When Pd₄PtW (#10) is calculated with r2SCAN, the bare intraband plasma frequency ħω_p is 5.08 eV, the smallest principal value of unscreened ħω_p is 3.16 eV, the quasi-static Q_LSPR (−ε_1/ε_2) at 633 nm is 0.31, the α_s (opaque sample) is 29 %, the visible transmittance T_vis at a film thickness of 10 nm is 14 % and the spectral extent of optical hyperbolicity is 0.00 eV.
When Ba₂CuSn₄Zn₃ (#115) is calculated with r2SCAN, the bare intraband plasma frequency ħω_p is 3.81 eV, the smallest principal value of unscreened ħω_p is 2.93 eV, the ħω of the lowest plasmon is 11.45 eV, the α_s (opaque sample) is 42 %, the visible transmittance T_vis at a film thickness of 10 nm is 22 % and the spectral extent of optical hyperbolicity is 0.08 eV.
We ran r2SCAN on Co₂Ni₇ (#162) and found that its bare intraband plasma frequency ħω_p is 6.44 eV, its smallest principal value of unscreened ħω_p is 6.10 eV, its quasi-static Q_LSPR (−ε_1/ε_2) at 633 nm is 0.52, its α_s (opaque sample) is 27 %, its visible transmittance T_vis at a film thickness of 10 nm is 18 % and its mean imaginary part of the interband dielectric function from 800 to 2500 nm is 40.
We ran r2SCAN on TaV5Ir2 (P-4m2) and found that its bare intraband plasma frequency ħω_p is 3.86 eV, its ħω of the lowest plasmon is 10.53 eV, its quasi-static Q_LSPR (−ε_1/ε_2) at 633 nm is 0.11, its α_s (opaque sample) is 34 %, its visible transmittance T_vis at a film thickness of 10 nm is 11 % and its spectral extent of optical hyperbolicity is 0.00 eV.
When FeMnNZn (#160) is calculated with r2SCAN, the bare intraband plasma frequency ħω_p is 2.81 eV, the ħω of the lowest plasmon is 12.23 eV, the quasi-static Q_LSPR (−ε_1/ε_2) at 633 nm is 0.02, the α_s (opaque sample) is 44 %, the visible transmittance T_vis at a film thickness of 10 nm is 27 % and the mean imaginary part of the interband dielectric function from 800 to 2500 nm is 39.
We ran r2SCAN on LaMgPt (#62) and found that its bare intraband plasma frequency ħω_p is 3.36 eV, its smallest principal value of unscreened ħω_p is 2.57 eV, its ħω of the lowest plasmon is 12.11 eV, its quasi-static Q_LSPR (−ε_1/ε_2) at 633 nm is 0.25, its α_s (opaque sample) is 40 % and its visible transmittance T_vis at a film thickness of 10 nm is 31 %.
We ran r2SCAN on Ca₂GaSi (#38) and found that its bare intraband plasma frequency ħω_p is 2.63 eV, its smallest principal value of unscreened ħω_p is 1.40 eV, its ħω of the lowest plasmon is 13.06 eV, its interband absorption edge is 0.37 eV, its α_s (opaque sample) is 56 % and its visible transmittance T_vis at a film thickness of 10 nm is 29 %.
We ran r2SCAN on AgAlZn (#156) and found that its bare intraband plasma frequency ħω_p is 8.00 eV, its smallest principal value of unscreened ħω_p is 7.39 eV, its ħω of the lowest plasmon is 11.73 eV, its quasi-static Q_LSPR (−ε_1/ε_2) at 633 nm is 1.2, its α_s (opaque sample) is 19 % and its visible transmittance T_vis at a film thickness of 10 nm is 17 %.
When InRh₂Sn₂ (#59) is calculated with r2SCAN, the bare intraband plasma frequency ħω_p is 4.23 eV, the smallest principal value of unscreened ħω_p is 3.37 eV, the ħω of the lowest plasmon is 13.52 eV, the α_s (opaque sample) is 43 %, the visible transmittance T_vis at a film thickness of 10 nm is 26 % and the spectral extent of optical hyperbolicity is 0.00 eV.
We ran r2SCAN on B₂CrRh₅Sc₂ (#127) and found that its bare intraband plasma frequency ħω_p is 2.34 eV, its smallest principal value of unscreened ħω_p is 1.77 eV, its ħω of the lowest plasmon is 13.54 eV, its α_s (opaque sample) is 44 %, its visible transmittance T_vis at a film thickness of 10 nm is 23 % and its spectral extent of optical hyperbolicity is 0.00 eV.
When NbSiZr (#139) is calculated with r2SCAN, the bare intraband plasma frequency ħω_p is 4.46 eV, the smallest principal value of unscreened ħω_p is 3.49 eV, the ħω of the lowest plasmon is 18.05 eV, the α_s (opaque sample) is 42 %, the visible transmittance T_vis at a film thickness of 10 nm is 20 % and the spectral extent of optical hyperbolicity is 0.00 eV.
When Ir₇Mg₄Si₆ (#229) is calculated with r2SCAN, the bare intraband plasma frequency ħω_p is 2.76 eV, the ħω of the lowest plasmon is 21.51 eV, the α_s (opaque sample) is 55 %, the visible transmittance T_vis at a film thickness of 10 nm is 32 % and the mean imaginary part of the interband dielectric function from 800 to 2500 nm is 20.
When LaMg₂PtSn (#107) is calculated with r2SCAN, the bare intraband plasma frequency ħω_p is 4.30 eV, the smallest principal value of unscreened ħω_p is 4.05 eV, the ħω of the lowest plasmon is 11.07 eV, the quasi-static Q_LSPR (−ε_1/ε_2) at 633 nm is 0.48, the α_s (opaque sample) is 41 % and the visible transmittance T_vis at a film thickness of 10 nm is 29 %.
When Zr2CAs (P63/mmc) is calculated with r2SCAN, the bare intraband plasma frequency ħω_p is 4.19 eV, the smallest principal value of unscreened ħω_p is 2.51 eV, the ħω of the lowest plasmon is 19.23 eV, the α_s (opaque sample) is 53 %, the visible transmittance T_vis at a film thickness of 10 nm is 31 % and the spectral extent of optical hyperbolicity is 0.38 eV.
When AgAl₃Sc₂ (#187) is calculated with r2SCAN, the bare intraband plasma frequency ħω_p is 4.30 eV, the smallest principal value of unscreened ħω_p is 4.01 eV, the ħω of the lowest plasmon is 13.97 eV, the quasi-static Q_LSPR (−ε_1/ε_2) at 633 nm is 0.25, the α_s (opaque sample) is 42 % and the visible transmittance T_vis at a film thickness of 10 nm is 34 %.
We ran r2SCAN on Ca₃RhZn (#59) and found that its bare intraband plasma frequency ħω_p is 3.83 eV, its smallest principal value of unscreened ħω_p is 2.82 eV, its ħω of the lowest plasmon is 9.65 eV, its quasi-static Q_LSPR (−ε_1/ε_2) at 633 nm is 0.44, its α_s (opaque sample) is 39 % and its visible transmittance T_vis at a film thickness of 10 nm is 38 %.